Calculated properties

formula & space group & case & method & result \\
\hline
MgTl2Te4 & R-3m & - & r2SCAN+D3(BJ) & theoretical E_gap 0.00 eV \\
NbRhAl2 & P4/mmm & - & PET-OMAD-S (machine-learned potential) & C44 114.5 GPa; Poisson's ratio (Hill) 0.288; isotropic aggregate V_P 6.201 km s⁻¹; polycrystalline shear wave velocity 3.381 km s⁻¹; elastic-constant Debye temperature T_D 457.7 K \\
GeSc2Te4 & R-3m & (0001) plane strained biaxially by +0.5% & rVV10 & elastic strain energy 0.365 meV atom⁻¹; mean in-plane stress σ_∥ (positive = tensile) 0.389 GPa \\
Cd2Si2AsP3 & C2 & - & r2SCAN & heat of formation -0.27 eV/atom \\
Cs6OTe2 & P-3m1 & - & r2SCAN & electron band mass 0.38 m_e \\
K2TlTaSe4 & I-42m & (001) plane strained biaxially by -3.6% & r2SCAN & strain perpendicular to the (001) plane 1.112 % \\
Rh2PdZn3 & P4/mmm & - & r2SCAN & lattice parameter a 3.002 Å; c-axis lattice parameter 8.977 Å; D_calc 10.44 g/cm³; average nearest-neighbour interatomic distance 2.582 Å; shortest bond length from Pd to its first coordination sphere 2.631 Å; longest Pd–neighbour distance in the first coordination sphere 2.631 Å \\
Rh3Sb & I4/mmm & - & MS-PBEl & heat of formation -0.23 eV/atom \\
ScGeSe3 & Cmc21 & under biaxial strain of +1% in the (010) plane, other dimensions fixed & rVV10 & D(E) averaged from about 0.2 eV below to about 0.2 eV above E_F 0.346 states/eV per atom; elastic strain energy 1.793 meV atom⁻¹; mean in-plane stress σ_∥ (positive = tensile) 1.126 GPa \\
LiRhSe2 & R-3m & - & r2SCAN & D_calc 6.044 g/cm³; average nearest-neighbour interatomic distance 2.580 Å; lattice parameter a 3.727 Å; c-axis lattice parameter 18.35 Å; mean distance between the lithium site and the 6 closest atoms 2.778 Å \\
GaSeI & C2/m & on the lattice of AlSeI & vdW-DF3-opt1 & theoretical direct band gap 0.880 eV \\
MgHfRuCu & F-43m & - & HSE06 & C44 62.07 GPa; Poisson's ratio (Hill) 0.359; isotropic aggregate V_P 4.504 km s⁻¹; polycrystalline shear wave velocity 2.112 km s⁻¹; elastic-constant Debye temperature T_D 281.1 K \\
NaAlS2 & P-3m1 & - & PET-MAD-S 1.6 (machine-learned potential) & heat of formation -1.40 eV/atom \\
HfTaCu & P4/mmm & - & BEEF-vdW & D(E) averaged from about 0.2 eV below to about 0.2 eV above E_F 1.000 states/eV per atom \\
Ag2SiS3 & Cmc21 & - & LDA & heat of formation -0.47 eV/atom \\
Ca2AsF & Pmmn & - & WC & heat of formation -2.35 eV/atom \\